At the r2SCAN meta-GGA level, Ba5SrPd4 (C2/m) (remark: metallic, and in good metals electrons carry most of the heat) shows a ratio of bulk to shear moduli (K/G) of 2.00, a longitudinal speed of sound of 2.51 km/s, a transverse speed of sound of 1.37 km/s, a Debye sound velocity v$_{D}$ of 1.53 km/s, a Debye temperature of 134 K and a minimum lattice thermal conductivity of 0.25 W m-1 K-1.
According to r2SCAN+U+rVV10 shifted to the HSE06 gap, KAlVCl$_{6}$ (P$\bar{3}$1c) has an energy at which direct absorption first reaches 1 per micrometre of 4.38 eV, a calculated onset–gap separation (E$_{onset}$ − E$_{gap}$) of 0.07 eV, an energy at which direct absorption first reaches 10 per micrometre of 6.75 eV, a direct-transition absorption coefficient α(589 nm) of 0.00 per μm and a η$_{max}$ of an ideal 0.5 μm thick solar cell (direct transitions only) of 0.0 %.
At the r2SCAN meta-GGA level, MnAu$_{8}$In$_{2}$ (Immm) shows an average Bader volume of Mn of 11.1 Å^3, an average Bader volume of Au of 20.0 Å^3 and an average Bader volume of In of 17.8 Å^3.
According to HSE06 hybrid DFT, Cs2Ag2ZrSe2S2 (C2) has a calculated E$_{g}$^dir of 3.35 eV and a calculated E$_{g}$ (with SOC) of 2.87 eV.